* Au4In2Sb [P21/m, #11], Vac(Au)⁰ defect (10-fold site), 28-atom cell, from the pure elements: HSE06 (remark: doubtful: it includes the strain energy of another functional's geometry) formation energy E_f 0.5 eV
* IrRh5VW [Amm2, #38]: MS-B86bl formation enthalpy -0.4 eV/atom
* wurtz-kesterite Ag2S4SiZn, Se(S) defect (site 2 of 4), 1 in 16: HSE06 (remark: doubtful: it includes the strain energy of another functional's geometry) substitution energy E_sub 0.2 eV
* WTiSi2C4 [P3m1], (11-20) surface, 4.7 Å film: PBEsol D(E) averaged from about 0.2 eV below to about 0.2 eV above E_F 0.203 states/eV per atom
* D019 InTi3, Si(In) defect, 1 in 6: vdW-DF D(E) averaged from about 0.4 eV below to about 0.4 eV above E_F 1.183 states/eV per atom
* Ca4O16PbY7 [C2/m, #12], far pair: PBEsol pair interaction energy E_int (negative values indicate attraction) -0.670 eV
* Co2Mn5 [C2/c, #15]: r2SCAN (remark: without LO-TO splitting) highest Γ-point phonon frequency 325 1/cm
* CoNiPt2(110) slab [P4/mmm, #123], 5.7 Å film: PBEsol+DMFT calculated bandgap 0.0 eV
* Hf3ZrIn3 [P63/m]: PBEsol atomic volume 21 A^3/atom
* ordered Mg0.75Zn0.25O(010) slab [Cm, #8], 8.2 Å film: MACE-MPA-0 (machine-learned potential) surface energy σ 1.3 J/m2
* Cs2LiSb [Cmcm], P substituting for Sb, 1 in 8: HSE06 calculated largest gap near E_F 1.481 eV, calculated energy gap between occupied and unoccupied states 1.481 eV
* V2CSi [P63/mmc], neutral Si vacancy, 32-atom cell, from the pure elements: PET-OMat-S (machine-learned potential) formation energy E_f 1.8 eV